Hf$_{3}$Co$_{2}$Ga$_{4}$ (P3, #143), neutral hafnium-on-gallium antisite defect (12-fold site), simulation box of 27 atoms by DFT-r2SCAN → density of electronic states g(E) within roughly 0.4 eV on either side of the Fermi level 0.447 states/eV per atom
LaTaN$_{2}$O (Fmm2, #42), sulfur substituting for nitrogen (4-fold site), 1 out of 12 by DFT-PBEsol → computed largest energy gap near the Fermi level 0.740 eV, computed highest occupied to lowest unoccupied eigenvalue gap 0.000 eV [experimental value: undoped LaTaN2O (perovskite): optical gap 2.0 eV (powder, from absorption onset wavelength, diffuse reflectance)]
RbLiCrO$_{4}$ (P31c, #159), neutral chromium vacancy, 42-atom supercell, referenced to the pure elements by r2SCAN+rVV10 (remark: doubtful: it includes the strain energy of another functional's geometry) → defect formation enthalpy ΔH$_{f}$ 14.86 eV
Ba3Sn2O7 (I4/mmm) by DFT-r2SCAN → computed largest energy gap near the Fermi level 2.616 eV, computed highest occupied to lowest unoccupied eigenvalue gap 2.616 eV
Ba3SnCl2 (Immm), (010) surface, 9.9 Å film by DFT-PBEsol → γ$_{surf}$ 0.34 J/m²
Ca$_{3}$N$_{2}$ (P-3m1, #164) by MS2 (remark: doubtful: it includes the strain energy of another functional's geometry) → formation enthalpy -0.69 eV per atom [experimental value: Ca3N2 (Ia-3): formation enthalpy -434 kJ/mol, or -0.9 eV/atom]
Fe$_{5}$Co$_{3}$ (P4/mmm, #123), gallium substituting for cobalt (site 1 of 2), 1 out of 12 by DFT-r2SCAN → density of electronic states g(E) within roughly 0.4 eV on either side of the Fermi level 0.361 states/eV per atom, spin polarisation in the vicinity of the Fermi level -20.59 %, total magnetic moment per cell 75.28 Bohr magnetons, maximum local spin moment 3.007 Bohr magnetons
(100)-oriented CuIn$_{2}$PSe$_{2}$ surface (I-4m2, #119), 8.2 Å thick layer by HSE12 → computed lowest direct bandgap 1.155 eV
Nb4W3 (R-3m), (0001) surface, 13.0 Å film by MACE-MPA-0 (machine-learned potential) → γ$_{surf}$ 3.28 J/m²
SnSeO$_{5}$ (C2/c, #15) by HSE06+BSE → E$_{B}$ of the lowest-lying direct exciton 0.716 eV, power reflection coefficient at 589 nm 9.470 %, RI at 589 nm 1.889
Ta$_{4}$Mo$_{2}$Zn$_{3}$Ga (Amm2, #38) by BLYP (remark: doubtful: it includes the strain energy of another functional's geometry) → formation enthalpy 0.07 eV per atom
(0001)-oriented Mg$_{2}$Sc$_{2}$Ag$_{3}$ surface (R-3m, #166), 14.2 Å thick layer by r2SCAN+SOC → γ$_{surf}$ 0.83 J/m²
(010)-oriented BaCaSn surface (Pnma, #62), 7.9 Å thick layer by DFT-r2SCAN → electron affinity (EA) 2.86 eV
RbCl (R3m, #160), sulfur substituting for chlorine (site 2 of 2), 1 out of 14 by ωB97X (remark: doubtful) → computed largest energy gap near the Fermi level 7.137 eV [experimental value: undoped RbCl (NaCl type, Fm-3m): band gap 8.2 eV]
(110)-oriented V$_{4}$CrCo surface (P4/mmm, #123), 4.1 Å thick layer by r2SCAN+rVV10 → WF 4.62 eV
Ge$_{3}$SiC (Cm, #8) by MACE-MPA-0 (machine-learned potential) → Debye temperature from elastic constants 353.9 K
delta-Pd$_{2}$Al$_{3}$ (P-3m1, #164), nickel substituting for aluminum (11-fold site), 1 out of 27 by optB86b-vdW → density of electronic states g(E) within roughly 0.4 eV on either side of the Fermi level 0.300 states/eV per atom
Sc$_{2}$PtPd (P4/mmm, #123), yttrium substituting for scandium, 1 out of 16 by DFT-PBEsol → density of electronic states g(E) within roughly 0.4 eV on either side of the Fermi level 0.666 states/eV per atom
YCu$_{3}$Se$_{3}$ (R-3, #148) by DFT (LDA) → computed largest energy gap near the Fermi level 0.769 eV, computed highest occupied to lowest unoccupied eigenvalue gap 0.769 eV [experimental value: YCu3Se3 (trigonal, P-3): band gap 0.88 eV (thermal gap from conductivity)]
Cu$_{3}$AsS$_{4}$ (Pmn2$_{1}$, #31), bromine substituting for sulfur (site 2 of 3), 1 out of 16 by DFT-r2SCAN → substitution energy 0.25 eV
CrZrCN (R3m), neutral H interstitial, 28-atom cell by r2SCAN-L (remark: not the ground state) → density of electronic states g(E) within roughly 0.4 eV on either side of the Fermi level 0.284 states/eV per atom, spin polarisation in the vicinity of the Fermi level 41.30 %, total magnetic moment per cell 18.79 Bohr magnetons, maximum local spin moment 2.639 Bohr magnetons
SrCaAl4Po8 (P422) by PET-MAD-S 1.6 (machine-learned potential) → cell volume per atom 35.4 A^3/atom
GeSi$_{7}$C$_{7}$Sn (Cm, #8), neutral silicon vacancy (site 4 of 7), simulation box of 48 atoms by DFT-PBEsol → density of electronic states g(E) within roughly 0.4 eV on either side of the Fermi level 0.104 states/eV per atom
(11-20)-oriented In$_{4}$P$_{2}$AsSb surface (P3m1, #156), 6.4 Å thick layer by vdW-DF2 → computed lowest direct bandgap 0.839 eV